DFT results

hafnium trisulfide (P2₁/m), +0.5% uniaxial strain along [010] by r2SCAN+D3(BJ) → strain-induced change in total energy 0.228 meV atom⁻¹, stress along the uniaxial loading direction (positive for tension) 0.802 GPa
TiRuAl₂ (F4̄3m), +2.25% biaxial strain in the (111) plane by DFT-PBEsol → strain-induced change in total energy 15.57 meV atom⁻¹, half-trace of the in-plane stress tensor (compression negative) 7.531 GPa
GaAl₄As₅ (I4̄m2), -1% uniaxial strain along [110] by GFN1-xTB (tight binding) → strain-induced change in total energy 0.356 meV atom⁻¹, stress along the uniaxial loading direction (positive for tension) -0.495 GPa
YNi₄Cd (F4̄3m), +1% biaxial strain in the (001) plane, other dimensions held by PET-OMat-S (machine-learned potential) → strain-induced change in total energy 2.582 meV atom⁻¹, half-trace of the in-plane stress tensor (compression negative) 2.789 GPa
SrBi₂O₄ (C2/m), -3% biaxial strain in the (100) plane by MACE-MPA-0+D3(BJ) (machine-learned potential) → strain-induced change in total energy 9.018 meV atom⁻¹, half-trace of the in-plane stress tensor (compression negative) -2.604 GPa
ScInPbCl₆ (P312), +1.5% uniaxial strain along [0001], other dimensions held by OFR2 → strain-induced change in total energy 0.037 meV atom⁻¹, stress along the uniaxial loading direction (positive for tension) 0.299 GPa
TiZrN₂ (C2/m), -0.8% uniaxial strain along [010] by PET-OMAD-S (machine-learned potential) → strain-induced change in total energy 0.610 meV atom⁻¹, stress along the uniaxial loading direction (positive for tension) -2.371 GPa
Y2Se3 (P-3m1), +0.75% shear strain between [1-100] and [0001] by CHGNet 0.3.0 (machine-learned potential) → strain-induced change in total energy 0.092 meV atom⁻¹, τ_shear 0.147 GPa
Ni4Cu3 (I4/mmm), +1.5% biaxial strain in the (001) plane by EAM (force field) → strain-induced change in total energy 2.382 meV atom⁻¹, half-trace of the in-plane stress tensor (compression negative) 2.111 GPa
Cd₆S₂Se₃Te (Cm), +0.8% biaxial strain in the (001) plane by DFT-r2SCAN → strain-induced change in total energy 0.674 meV atom⁻¹, half-trace of the in-plane stress tensor (compression negative) 0.468 GPa
AgCu₂In₅ (Cm), -1.6% biaxial strain in the (001) plane by DFT-HSE06 → strain-induced change in total energy 3.271 meV atom⁻¹, half-trace of the in-plane stress tensor (compression negative) -1.306 GPa
Co₂PtNi₃ (P3m1), -1.2% biaxial strain in the (0001) plane by MACE-MPA-0 (machine-learned potential) → strain-induced change in total energy 5.011 meV atom⁻¹, half-trace of the in-plane stress tensor (compression negative) -5.705 GPa